DFT results

Q: What does transition-state theory on rev-vdW-DF2//r2SCAN+rVV10 (no better than guessing on published processes) give for the initial uptake of MoOCl4 after the inhibitor trimethoxy(propyl)silane (100 Pa; a full layer wherever it stays) on clean TiN(100) vs. a-SiO2 with 4.1 OH/nm² (precursor pressure of 10 Pa) (remark: this method missed its lab check on sticking probabilities; first steps on ideal surfaces, not a film's selectivity; one patch of a glass that a learned potential made; the slab has a lower form; this approach missed its lab check on selectivity; uptake on TiN(100) may be too high)?
A: The log10 of the uptake rate on TiN(100) over that on SiO2 at 250 °C is 2.3, the log10 of the uptake rate on TiN(100) over that on SiO2 at 400 °C is 2.9 and the log10 of the uptake rate on TiN(100) over that on SiO2 at 550 °C is 3.2.